Q: What does r2SCAN+rVV10//rev-vdW-DF2 give for splitting of CCHCHCHCCHCHC* into CHCHCHC* and CCHCHC* on the (111) face of rhodium with preadsorbed iodine at 3.0 × 10¹⁴ cm⁻² (1.01 nm² cell) (remark: not checked against measurements; the slab's lower magnetic state isn't used)?
A: The reaction energy at infinite separation of the adsorbed species is -0.28 eV.

Task: estimate the r2SCAN+rVV10 result for the reaction O-SiMe3* + AlMe3 → O-AlMe2* + SiMe4 (inhibitor's displacement; following O-H* + SiMe3(NMe2) → O-SiMe3* + HNMe2; the grafted Si is bonded to one O of the surface) on α-Al$_2$O$_3$(0001), hydroxylated, 15.3 bridging OH groups/nm² (1.37 nm² cell) (remark: not checked against measurements; other bonds change too).
Answer: E(separated products) − E(separated reactants) -1.10 eV, E(adsorbed products) − E(separated reactants), before desorption -1.57 eV and desorption energy of the gaseous product 0.48 eV

Task: estimate the ωB97M-V/SMD//B3LYP-D4 result for the Si–N scission of a water-solvated silicon nitride cluster (Si(NH$_2$)$_3$-NHSiH$_3$) by HF in combination with the H$_3$O⁺ cation (3 further explicit waters, etchant at 1 mol/L, its parts already together, associative path) (remark: this method missed its lab check).
Answer: electronic energy of the product complex relative to the isolated reactants -287.1 kJ mol⁻¹

Task: estimate the r2SCAN+rVV10 result for B-substituted wurtzite GaN (8.33% cation-site substitution) ((0001) film at 0% biaxial strain, one quasi-random Ga44B4N48 cell, lowest unconstrained path found for polarization reversal in 48 formula units) (remark: not checked against measurements).
Answer: barrier height for polarization switching 117.4 meV per formula unit

Task: estimate the RPBE-D3//r2SCAN+rVV10 result for Hf(MeCp)2Me(OMe) adsorbed on Si(100)-(2×1), with one OH and one H on each dimer, and every OH on the same side of the row (coverage 0.42 per nm², intact) (remark: not checked against measurements).
Answer: adsorption energy E$_{ads}$ (negative = exothermic) -0.84 eV

Q: What does r2SCAN+rVV10 give for an adatom of S on free-standing monolayer GaS?
A: The favoured charge state q for E$_F$ in the middle of the gap is 0.00 e.

Q: What does r2SCAN meta-GGA give for lead impurity at the CSL Σ9 (221)[1$\bar{1}$0] symmetric tilt boundary in fcc copper (substituting for Cu 0.5 Å from the boundary plane, one solute atom per 0.77 nm²) (remark: this method missed its lab check)?
A: The solute segregation energy, referenced to a substitutional site in bulk Cu (negative values favour segregation) is -0.36 eV.

Q: What does LAK on r2SCAN geometries give for an In atom (with a share of the trapped electrons; neighbours O at 2.18, 2.19, 2.20 and 2.30 Å; nearest metal In at 3.03 Å; 1.41 Å from the defect) at an O vacancy holding one H (charge -1; as H on metal; the missing O was bonded to 1 In, 1 Ga and 2 Zn; nearest metals In at 1.4 Å, In at 2.1 Å, In at 2.1 Å, Zn at 3.0 Å and Ga at 3.4 Å) in amorphous indium gallium zinc oxide with an atomic ratio of In:Ga:Zn = 4:2:3 (remark: such values missed their lab check, which had only other elements; a learned potential made the glass; metals trap two of the electrons, and in HSE06 such forms are almost never as stable as charge +1; the sign means little, as η is near 1)?
A: The indium-115 quadrupolar coupling C_Q is -138 MHz and the quadrupole asymmetry parameter η is 0.79.

Task: estimate the rev-vdW-DF2 result for the reaction Ru(chd)(CO)2* → Ru(chd)(CO)* + CO* on Ru(0001) (chd: 1,3-cyclohexadiene) (remark: this method puts whole depositions too far uphill).
Answer: reaction energy at infinite separation of the adsorbed species -0.08 eV

Task: estimate the optB88-vdW//rev-vdW-DF2 result for chd adsorbed on Mo/N-terminated β-Mo2N(001) (chd: 1,3-cyclohexadiene) (remark: the same calculation in rev-vdW-DF2 missed its lab check).
Answer: E$_{ads}$ (negative if bound) -2.65 eV and reaction energy of formation from gaseous CH$_4$ and gaseous H$_2$ 3.86 eV

Q: What does DFT (PBEsol) give for wurtzite AlN with Si on 6.25% of the cation sites and compensating vacancies on 2.08% of the cation sites ((0001) film at 0% biaxial strain, one quasi-random Al44Si3N48 cell, single domain) (remark: not checked against measurements)?
A: The piezoelectric constant e$_{33}$ is 1.60 C m⁻², the piezoelectric constant e$_{31}$ is -0.62 C m⁻², the piezoelectric constant e$_{15}$ is -0.35 C m⁻² and the clamped-film piezoelectric coefficient e$_{31}$,f is -1.10 C m⁻².

Task: estimate the PBEsol on HSE06 geometries result for the model's 7 O atoms bonded to two Al and one Ga in the amorphous Al2O3 in a stack of a-Al$_2$O$_3$/β-Ga$_2$O$_3$($\bar{2}$01) (remark: atoms' shifts narrowly missed their lab check; one small model of the interface; the glass has partly ordered; includes this model's interface dipole).
Answer: mean initial-state O 1s binding-energy shift (relative to the mean line inside the β-Ga2O3) -0.44 eV, lowest initial-state O 1s binding-energy shift (relative to the mean line inside the β-Ga2O3) -0.95 eV and highest initial-state O 1s binding-energy shift (relative to the mean line inside the β-Ga2O3) 0.16 eV

Task: estimate the PBEsol on HSE06 geometries result for N on O's site next to a vacancy of In in InGaZnO4 (P2/m) (Ga and Zn ordered in rows, charge 0, spin 1, on the In site with 6 O at a mean 2.19 Å and the O site with 1 Ga and 3 In at a mean 2.15 Å, about C1 symmetry, nucleus: In with 5 O at 2.09 to 2.26 Å and 1 N at 2.45 Å, 2.45 Å from the atom with the most spin) (remark: the isotropic part lacks core polarization).
Answer: Fermi contact hyperfine parameter a of ¹¹⁵In 203 MHz and b(¹¹⁵In) (A∥ = a + 2b) 11.1 MHz

Q: What does HSE06 on r2SCAN+rVV10 geometries give for a free-standing (111) film of 2 cation layers cut from monoclinic (P21/c) HfO2 (with 4 × (O replaced by 2 F) on each face per 49 Å² cell) (remark: not checked against measurements; it may have no barrier to the lower form; only metastable; the k-mesh can miss a band edge)?
A: The mean ionization potential (IP) of the top and bottom surfaces is 11.30 eV, the electron affinity referenced to the mean vacuum level of the two surfaces is 4.55 eV and the calculated band gap (counting any surface states) is 6.75 eV.

Q: What does HSE06 hybrid DFT give for β-brass (ZnCu) (r2SCAN structure)?
A: The areal ballistic conductance for transport normal to the (001) plane is 1.05 ×10¹⁵ S/m², the areal ballistic conductance for transport normal to the (110) plane is 1.03 ×10¹⁵ S/m² and the areal ballistic conductance for transport normal to the (111) plane is 1.10 ×10¹⁵ S/m².

Q: What does HSE06 on r2SCAN geometries give for an O atom (bonded to 3 Ga at 1.84 to 1.96 Å) in Ga$_2$O$_3$ in the amorphous state (defect-free, quenched sample 4) (remark: such values missed their lab check; a learned potential made the glass)?
A: The ¹⁷O C_Q is 5.90 MHz.

Q: What does transition-state theory on HSE06-D3(BJ)//r2SCAN+rVV10 (no better than guessing on published processes) give for the initial uptake of methoxo(methyl)bis(methylcyclopentadienyl)hafnium with no inhibitor on Cu2O(100) with 5.6 bridging OH per nm² (a model of copper's native oxide) versus amorphous SiO2 with 4.1 OH per nm² (precursor at 10 Pa) (remark: r2SCAN+rVV10 missed its lab check on sticking probabilities; first steps on ideal surfaces, not a film's selectivity; one patch of a glass that a learned potential made; the reference surface relaxed to a lower form; the slab has a lower form; this approach missed its lab check on selectivity)?
A: The log10(rate on oxidised Cu / rate on SiO$_2$) at 150 °C is -0.8, the log10(rate on oxidised Cu / rate on SiO$_2$) at 250 °C is -1.8 and the log10(rate on oxidised Cu / rate on SiO$_2$) at 350 °C is -1.8.

Q: What does r2SCAN meta-GGA give for Cu at the B position in zinc-blende BAs (remark: this charge state isn't settled)?
A: The net atomic charge of Cu from Bader analysis, defect charge state +1 is 0.12 e.

Q: What does ωB97M-V//ωB97X-D3(BJ) give for Sn(SiH$_3$)$_3$⁻(g) → Sn(SiH$_3$)$_2$⁻(g) + SiH$_3$(g) (remark: not checked against measurements)?
A: The dissociation energy (T = 0 K) is 2.68 eV.

Task: estimate the DFT-LDA result for In-substituted Al$_{0.67}$Sc$_{0.33}$N in the zinc blende structure, with an In cation site fraction of 16.7% (stress-free, one quasi-random Al24Sc16In8N48 cell) (remark: not checked against measurements).
Answer: total energy relative to the wurtzite structure 86.8 meV per formula unit

Task: estimate the DFT-LDA result for wurtzite GaN with Lu on 25% of the cation sites (stress-free, one quasi-random Ga36Lu12N48 cell, single domain) (remark: not checked against measurements).
Answer: piezoelectric constant e$_{33}$ 1.55 C m⁻², piezoelectric constant e$_{31}$ -0.57 C m⁻², piezoelectric constant e$_{15}$ -0.30 C m⁻² and clamped-film piezoelectric coefficient e$_{31}$,f -1.30 C m⁻²

Q: What does r2SCAN+rVV10 give for the etch step (*O)2SiCl2 + HF(g) → (*O)SiCl2F + *OH (HF breaking the Si-O back bond) on geminal-silanol-terminated α-quartz SiO$_2$(0001) (9.7 OH nm⁻²) (1.44 nm² cell)?
A: The Si-F distance at the transition state (a bond that the reaction forms) is 1.95 Å, the O-H distance at the transition state (a bond that the reaction forms) is 1.07 Å, the scissile F–H bond length in the transition structure is 1.32 angstrom, the scissile Si–O bond length in the transition structure is 1.76 angstrom and the lower limit on the imaginary-mode frequency ν$_i$ at the saddle point is 373 1/cm.

Q: What does r2SCAN+rVV10 give for Gd-doped polar orthorhombic Hf$_{0.5}$Zr$_{0.5}$O$_2$ (Pca2₁) with Gd on 12.5% of cation sites and charge-compensating vacancies on 3.12% of O sites ((111) film at +2% biaxial strain, one quasi-random Hf14Zr14Gd4O62 cell) (remark: the polar phase is strongly distorted)?
A: The effective coordination number of gadolinium is 6.7, the average bond length l$_{av}$ of Gd is 2.330 angstrom, the effective coordination number of hafnium is 6.4, the average bond length l$_{av}$ of Hf is 2.133 angstrom, the effective coordination number of zirconium is 6.4 and the average bond length l$_{av}$ of Zr is 2.147 angstrom.

Task: estimate the ωB97M-V/SMD//B3LYP-D4 with 12 explicit outer waters and a learned potential's vibrations result for the aqueous conversion of [Zn(CH2N5)(OH)(H2O)2] (tetrahedral, singlet, ligand bound by 1 ring N) to [Zn(CH2N5)(OH)(H2O)3] (trigonal bipyramidal, singlet, ligand bound by 1 ring N) (balanced by liquid water; ligand, in any protonation state: 5-aminotetrazolate) (remark: not checked against measurements; unsure by about 10 kJ/mol).
Answer: standard-state Gibbs free energy change (25 °C) 4.0 kJ mol⁻¹

Q: What does HSE06 on r2SCAN geometries give for a Ga atom (bonded to 5 O at 1.86 to 2.07 Å) in amorphous In-Ga-Zn oxide (In:Ga:Zn = 1:3:2) (defect-free, quenched sample 5) (remark: such values missed their lab check; a learned potential made the glass)?
A: The ⁷¹Ga QCC (C_Q) is 13.0 MHz.

Q: What does CCSD(T)//ωB97X-D3(BJ) give for the gas-phase dissociative electron attachment e⁻ + BF3(OMe2) → BF3⁻ + Me2O (remark: not checked against measurements)?
A: The reaction threshold energy from thermochemistry at 0 K is 1.25 eV.

Q: What does rev-vdW-DF2 give for a layer of atomic nitrogen adsorbed on silicon-terminated HfSi(210) (cell axes ordered b < c < a) (1.07 nm² cell)?
A: The φ (coverage 0.9 nm⁻²) is 4.57 eV, the average Bader charge per adsorbate at a coverage of 0.9 nm⁻² is -1.80 e, the φ (coverage 3.7 nm⁻²) is 4.94 eV, the average Bader charge per adsorbate at a coverage of 3.7 nm⁻² is -1.79 e, the φ (coverage 5.6 nm⁻²) is 5.16 eV and the average Bader charge per adsorbate at a coverage of 5.6 nm⁻² is -1.82 e.

Task: estimate the r2SCAN+rVV10 result for the reaction IrCl2(CO)2* → IrCl2(CO)2(g) at the added Ir atom (originally bonded to 3 Ir) on Ir(111) with an adatom (1.59 nm² cell) (remark: not checked against measurements; a state may be metastable; a structure isn't fully relaxed).
Answer: E$_{des}$ of the etch product 4.54 eV

Task: estimate the DFT (PBEsol) result for Ti3AlC2 (P63/mmc) (remark: not checked against measurements).
Answer: squared Drude plasma frequency (ħω_p)² along a 15.0 eV² and ħ²ω_p² (Drude, E ∥ c) 2.70 eV²

Q: What does ωB97M-V/SMD//B3LYP-D4 give for the reaction in which H$_2$O$_2$ oxidises the Ge–Ge bond of the germanium model fragment GeH(GeH$_3$)F-GeH$_3$ in an aqueous medium (3 further explicit waters, etchant at 1 mol/L, multistep oxidation) (remark: this method missed its lab check)?
A: The E$_{el}$(reactant complex) − E$_{el}$(separated reactants) is -30.7 kJ mol⁻¹, the E$_{el}$(TS1) − E$_{el}$(separated reactants) for Ge–O bond formation with 2 H transfers is 16.2 kJ mol⁻¹, the electronic energy of the intermediate adduct with respect to the isolated reactants is 13.3 kJ mol⁻¹, the electronic energy of the second transition state relative to the separated reactants (2 Ge-O bonds form, Ge-Ge breaks and O-O breaks) is 79.2 kJ/mol and the electronic energy of the product complex relative to the isolated reactants is -407.9 kJ mol⁻¹.

Task: estimate the RPBE result for Ru at the coincidence interface of Mo(110) with O-terminated α-quartz SiO2(0001) (one solute atom per 1.19 nm², matched at 17:6 surface cells, rotated by 4.7°, SiO2 strained by -0.9% and -4.3%) (remark: not checked against measurements; an idealized interface, with no sites tried inside the SiO2; the partner has distorted).
Answer: lowest segregation energy, referenced to a substitutional site in bulk Mo (negative values favour segregation) -0.58 eV

Q: What does LDA on r2SCAN+rVV10 geometries give for La in place of Hf at the 180° domain wall on (100) in polar orthorhombic (Pca21) Hf0.5Zr0.5O2 (with the tetragonal pattern reversed and the polar layers in register, cations ordered in planes that alternate along c, charge -1, defect at (0, 0, 0) of the non-polar parent's cell, one defect per 51 Å² of wall, wall moving with oxygen crossing the cation plane) (remark: not checked against measurements; the wall slides freely from some places; uncorrected for its images' field, which can attract the wall)?
A: The overall activation energy for the domain wall to cross the defect, easier direction is 0.504 eV and the E$_a$ for domain-wall motion past the defect (overall, hard direction) is 0.560 eV.